With DD-r2SCAN, we obtain for Pt_{i} in 4H-SiC (in its lowest form at each charge) (remark: not checked against measurements) an algebraically smallest eigenvalue of P_ij, the elastic dipole tensor, in the 0 charge state (positive if the crystal expands) of 20.7 eV, a median of the three elastic dipole tensor eigenvalues for the defect with charge 0 (positive when the crystal tends to expand) of 30.2 eV and a largest eigenvalue of the defect force-dipole tensor at charge 0 (positive when the defect expands the lattice) of 45.9 eV.